DFT results

hafnium(IV) oxide (HfO2) (P21/c), (001) surface plane, baddeleyite structure, axes a < b < c, β = 100°, 15.6 Å slab, relaxed in the 1×1 cell, cut between atomic planes 0.21 Å apart, with O outermost on both sides
functional: r2SCAN
remark: may be a surface state
ionization energy from the highest occupied level: 7.35 eV

the Σ33 (441)[1-10] symmetric tilt grain boundary in fcc Ag
functional: r2SCAN
remark: a lower structure may exist; may depend on the cell's size
minimum Ag-Ag distance: 2.73 Å

clean (110) surface of copper, tetrakis(dimethylamido)hafnium adsorbed on a full inhibitor layer of butanethiol (bound by BuSH → C4H9S* + ½ H2; 5.6 per nm²), less one molecule per cell,, in-plane cell area 1.08 nm²
functional: rev-vdW-DF2//r2SCAN+rVV10
remark: not checked against measurements
molecular adsorption energy (negative if bound): -0.67 eV

the gas-phase dissociation SnH3(OMe) → SnH2(OMe) + H
functional: B2GP-PLYP-D3(BJ)//ωB97X-D3(BJ)
remark: not checked against measurements
D_0: 3.06 eV

corundum (aluminum(III) oxide), In_Al, charge -1, spin 1/2, about C3 symmetry, nucleus: O with 3 Al at 1.80 to 1.90 Å and 1 In at 2.10 Å, 2.1 Å from the atom with the most spin, mean of 3 alike
functional: DD-PBE0 on HSE06 geometries
remark: this charge is never the stable one
¹⁷O isotropic hyperfine coupling constant: -152 MHz
A_dip(¹⁷O) (A∥ = A_iso + 2A_dip): -16.4 MHz
spin density integrated over the atom's Voronoi cell: 0.110 electrons

Rh (Fm-3m), randomly placed interstitial H atoms, 12.0 per 100 lattice sites
functional: LDA on PBEsol geometries
Fermi-level DOS per atom: 1.2 states/(eV atom)

PSG with a 1:8 P:Si atomic ratio (modeled as Si32P4O74), one N2 molecule, at one supercell's bottleneck, ringed by 11 Si, 1 P and 12 O atoms and centred 2.09 Å from the nearest atom of the empty host, with a closest N–O contact of 2.52 Å
functional: r2SCAN+rVV10
remark: the glass is a bond-switching model
length of the diffusive jump over the energy barrier: 8.4 Å
maximum net displacement of a glass atom in the jump over the barrier: 0.1 Å
hopping barrier for that one jump from its shallower minimum, using coarser settings: 1.11 eV
barrier height of that single hop above the lower of its two minima, at coarser numerical settings: 1.15 eV

wz-AlN with a cation-site Sc concentration of 8.33%, (0001) epitaxial film, biaxial strain of -3%, alloy modelled by one Al44Sc4N48 SQS, spatially uniform P reversal passing through hexagonal BN-like layers
functional: r2SCAN+rVV10
remark: not checked against measurements
activation barrier for ferroelectric switching: 645.1 meV per formula unit
energy difference between the reversed and initial states at fixed dopant positions: 0.0 meV per formula unit

clean (001) surface of germanium with 2×1 periodicity, neutral In atom on Ge's site, in-plane supercell area 1.28 nm²
functional: r2SCAN+rVV10
mean length of the In atom's bonds to the host (in the ninth atomic layer): 2.56 Å

surface dissociation step Rh(C2H5)F2* + * → Rh(C2H5)F* + F* on Al/Rh-terminated RhAl(110)
functional: RPBE//rev-vdW-DF2
activation energy from the adsorbed reactant: 0.50 eV

ordered Ge0.25Si0.75 (P-4m2), B_Ge, ordered alloy
functional: DD-RSH-CAM + a hydrogenic model with r2SCAN's band mass
remark: this method missed its lab check
charge-state transition level (0/-) referenced to the VBM: 0.03 eV
charge-state transition level (0/-) under the CBM: 0.87 eV

substrate-free (001) film of beta-Ga2O3 (C2/m) made up of 6 cationic layers, indexed on a 12.2 × 3.0 × 5.8 Å cell, 2×1 cell, with 1 × (O replaced by 2 F) on each face per 37 Å² cell
functional: r2SCAN+rVV10
remark: not checked against measurements
interlayer relaxation between cation layers 1 and 2 relative to the bulk (numbered from the surface, averaged over both faces): 0.1 %
interlayer relaxation between cation layers 2 and 3 relative to the bulk (numbered from the surface, averaged over both faces): 0.1 %
interlayer relaxation between cation layers 3 and 4 relative to the bulk (numbered from the surface, averaged over both faces): 0.0 %

SiMe2(OMe)2 adsorbed on α-cristobalite SiO2(101) with 4.9 single silanols per nm², coverage 0.61 per nm², intact
functional: r2SCAN+rVV10
net charge of the adsorbed species by Bader partitioning: 0.06 e
VL shift upon adsorption: -0.59 eV

diamond-cubic Ge (Fd-3m), Sn on Ge's site next to interstitial H, net spin 0 μB at charge +1 and 1 μB at charge 0, in a metastable form at charge 0
functional: HSE06
remark: one charge is never the lowest (negative U); the pair isn't bound at some charges; depends on the cell's size; such values missed their lab check
energy released on relaxing charge state +1 from the equilibrium geometry of charge state 0 to its own: 0.02 eV
S_HR in charge state +1, from the geometry of charge state 0: 1.4
ħω_eff, charge state q = +1, along the +1/0 configuration coordinate: 14 meV
ħω_eff, charge state q = 0, along the +1/0 configuration coordinate: 12 meV
0 K emission peak width (FWHM) for capture of a VBM hole by the 0 charge state: 0.05 eV

Cr(110)/wz-GaN(0001)/Cr(110) heterostructure under short-circuit conditions, 8 cation planes thick, bcc Cr strained to fit the film, single domain
functional: PBEsol with a finer k-mesh on r2SCAN+rVV10 geometries
remark: the same calculation in r2SCAN+rVV10 missed its lab check; an interface reacted; sensitive to spin; carriers spilled into the film in r2SCAN+rVV10, so barriers and fields reflect a pinned band edge, not the interface; includes any change in the interface's bonding
ΔΦ_B for electrons (P away from electrode − P toward electrode): -1.42 eV

rock-salt phase of Al0.75Sc0.25N containing 6.25 at.% Be (cation basis) with a compensating N-site vacancy fraction of 2.08%, 0 GPa, Al33Sc12Be3N47 quasirandom supercell, single configuration
functional: r2SCAN+rVV10
remark: the same calculation in HSE06 missed its lab check
calculated band gap (counting any defect levels): 1.73 eV